Simulation summary

Crystal & Symmetry & Case & Theory & Result \\
\hline
orthorhombic HfFe6Ga6 & Immm & - & DFT-r2SCAN & energy above competing phases 89 meV/atom; cohesive energy 4.11 eV/atom; states at Fermi level 0.44 per eV per atom \\
tetragonal Pb2F7 & I4/m & - & r2SCAN+rVV10 & volume 15.3 Å³ per atom \\
orthorhombic Rb2KWO3F3 & Fmm2 & - & DFT-r2SCAN & energy of formation -2.67 eV per atom \\
monoclinic CH2Cl2·H2O & P21 & - & r2SCAN+D4 & net moment 0.00 μB per atom \\
monoclinic KCrBr2F2 & P2/c & - & r2SCAN+U & volume 24.0 Å³ per atom \\
rhombohedral HgZnS2 & R3m & - & r2SCANh & calculated least direct gap 1.37 eV; calculated band gap with spin-orbit coupling 1.36 eV; density 6.08 g/cm³; energy above competing phases 49 meV/atom \\
tetragonal CaOs4B4 & P42/n & NM calculation & DFT-PBE & volume 12.8 Å³ per atom \\
monoclinic MnFeF4 & P2/m & - & r2SCAN+U & net moment 0.83 μB per atom \\